DFT results

We ran DFT (r2SCAN) on C6H22Br4N2Sn in #2 (at 2 gigapascals) and found that its CBM effective mass is 1.05 m₀.
We ran mTASK on CTe2 in #136 and found that its CBM effective mass is 0.94 m₀.
We ran DFT (PBEsol) on magnesium cadmium telluride (MgCd2Te3) in #9 (ε_[010] = +1%, uniaxial) and found that its CBM effective mass is 0.10 m₀.
When C4H6N2Se4 in #2 (at 1 gigapascals) is calculated with r2SCAN+D3(BJ) (remark: doubtful), the CBM effective mass is 1.13 m₀.
When Li2ThBi2 intermetallic in #164 (at 3 gigapascals) is calculated with DFT (r2SCAN), the CBM effective mass is 0.39 m₀.
We ran DFT (r2SCAN) on Cs3TaO2S2 in Imm2 and found that its CBM effective mass is 0.56 m₀.
We ran HLE16 on lutetium niobium oxide (Lu3NbO7) in #63 (remark: doubtful) and found that its CBM effective mass is 1.93 m₀.
When magnesium mercury zinc telluride (MgHg2Zn3Te6) in #156 is calculated with HLE16, the CBM effective mass is 0.11 m₀.
When trigonal Se in P3121 is calculated with vdW-DF2, the CBM effective mass is 0.20 m₀.
We ran TASK on BeCu2GeS4 in #82 and found that its CBM effective mass is 0.50 m₀.
When MgZnW2O8 in P2 is calculated with DFT (PBEsol), the CBM effective mass is 1.73 m₀.
We ran DFT (r2SCAN) on thallium mercury tin sulfide (Tl2HgSnS4) in #5 (remark: doubtful) and found that its CBM effective mass is 0.43 m₀.